Simulation summary

Compound; Symmetry; Case; Method; Remark; Result
ZnSnPAs; P3m1; neutral As vacancy, 36-atom cell; LDA; -; theoretical E_gap (HOMO-LUMO) 0.000 eV
Al2 In1 P3; P3m1; neutral indium on the phosphorus site (In_P) (next to 3 Al and 1 In), calculated in a cell of 24 atoms; PBE+D3; -; theoretical E_gap (HOMO-LUMO) 0.000 eV
ordered Sn0.25Ge0.125Si0.625; Cm; silicon-site phosphorus (P_Si) (site 8 of 10), site fraction 1/30; r2SCAN; -; theoretical E_gap (HOMO-LUMO) 0.000 eV
ordered MoSe1.75Te0.25; P3m1; neutral tellurium on the molybdenum site (Te_Mo) (site 4 of 4), calculated in a cell of 48 atoms; HSE06; doubtful: the step to a band edge, which was taken from another method's bands, may not hold here; theoretical E_gap (HOMO-LUMO) 0.000 eV
Al1 As2 B3 P2; R3m; neutral aluminum on the arsenic site (Al_As) (4-fold site), calculated in a cell of 32 atoms; LDA; -; theoretical E_gap (HOMO-LUMO) 0.000 eV
TiVO3; R3c; neutral Ti-on-V antisite, 40-atom cell; AM05; not the ground state; theoretical E_gap (HOMO-LUMO) 0.000 eV
ordered W0.5Mo0.5S0.5Te1.5; P3m1; neutral sulfur interstitial (S_i), calculated in a cell of 24 atoms; PBE; -; theoretical E_gap (HOMO-LUMO) 0.000 eV
potassium tetraselenoantimonate; R3c; selenium-site chlorine (Cl_Se) (4-fold site), site fraction 1/16; HSE06@PBE; -; "theoretical E_gap (HOMO-LUMO) 0.684 eV; total magnetization of the cell 0.993 Bohr magnetons; largest on-site spin moment 0.128 Bohr magnetons"
In4P3As; R3m; -; WC; -; theoretical E_gap (HOMO-LUMO) 0.172 eV
ordered Sc0.75In0.25N; Cmmm; nitrogen-site carbon (C_N) (next to 1 In and 5 Sc), 25% C-doped; PBEsol+SOC; -; theoretical E_gap (HOMO-LUMO) 0.000 eV
ordered Sn0.125Ge0.875; I-42m; neutral missing germanium atom (V_Ge) (site 3 of 3), calculated in a cell of 32 atoms; PBE; -; theoretical E_gap (HOMO-LUMO) 0.000 eV
hafnium pentatelluride; Cmcm; -; PBE+D3(BJ); -; theoretical E_gap (HOMO-LUMO) 0.000 eV
SiGe7; Pmm2; -; PBE; -; theoretical E_gap (HOMO-LUMO) 0.017 eV
ordered In0.5Ga0.5P0.5As0.5; P3m1; -; PBEsol; -; theoretical E_gap (HOMO-LUMO) 0.087 eV
NaCl-type stannous selenide; -; tin-site bismuth (Bi_Sn), 25% Bi-doped; LDA; -; theoretical E_gap (HOMO-LUMO) 0.000 eV
ordered TaAs0.75P0.25; C2; -; rev-vdW-DF2; -; theoretical E_gap (HOMO-LUMO) 0.000 eV
N4 O1 Se1 Si4; Cm; neutral nitrogen interstitial (N_i), calculated in a cell of 30 atoms; HSE06@PBE; -; "theoretical E_gap (HOMO-LUMO) 2.513 eV; total magnetization of the cell 1 Bohr magnetons; largest on-site spin moment 0.275 Bohr magnetons"
Cd1 S3 Zn2; I-4m2; sulfur-site arsenic (As_S) (next to 2 Cd and 2 Zn), site fraction 1/15; PBE0; -; "theoretical E_gap (HOMO-LUMO) 1.773 eV; total magnetization of the cell 1 Bohr magnetons; largest on-site spin moment 0.267 Bohr magnetons"
carbon; -; two-dimensional (2D) nanosheet; r2SCAN; -; theoretical E_gap (HOMO-LUMO) 0.000 eV
ordered W0.5Mo0.5S2; P-6m2; neutral missing molybdenum atom (V_Mo), calculated in a cell of 24 atoms; rVV10; doubtful: the moment doesn't fit the electron count, so bands are partly filled on this k-mesh; theoretical E_gap (HOMO-LUMO) 0.000 eV
gallium(III) antimonide; -; gallium-site cadmium (Cd_Ga), 25% Cd-doped; LDA (VWN); -; theoretical E_gap (HOMO-LUMO) 0.000 eV
zinc-blende tin monocarbide; -; neutral missing tin atom (V_Sn), calculated in a cell of 32 atoms; PBE0; -; "theoretical E_gap (HOMO-LUMO) 0.000 eV; total magnetization of the cell 2 Bohr magnetons; largest on-site spin moment 0.280 Bohr magnetons"
ordered W0.5Mo0.5STe; P-6m2; neutral missing sulfur atom (V_S), calculated in a cell of 24 atoms; LDA; -; theoretical E_gap (HOMO-LUMO) 0.000 eV
Se1 Te1 W1; Cm; neutral missing tungsten atom (V_W) (next to 2 Se and 4 Te), calculated in a cell of 24 atoms; rVV10; -; theoretical E_gap (HOMO-LUMO) 0.000 eV